Task: estimate the HSE06 on r2SCAN geometries result for a Ga atom (with a share of the trapped electrons; neighbours O at 1.85, 1.91 and 1.97 Å; nearest metal Zn at 2.51 Å; 4.21 Å from the defect) at interstitial H (charge -1; as a hydroxyl; nearest metals Ga at 2.4 Å, Ga at 2.6 Å, Zn at 2.6 Å, Ga at 2.7 Å and Zn at 2.9 Å) in amorphous Ga-Zn-O with Ga:Zn = 5:1 (remark: such values missed their lab check; a learned potential made the glass; metals trap two of the electrons; includes a lasting rearrangement of the glass).
Answer: quadrupole coupling C_Q of ⁷¹Ga -28.7 MHz and field-gradient asymmetry η 0.50